Simulation summary

ZnSc$_3$N [No. 167] was studied in DFT (r2SCAN), where its volume per atom equals 16.7 Å³ per atom.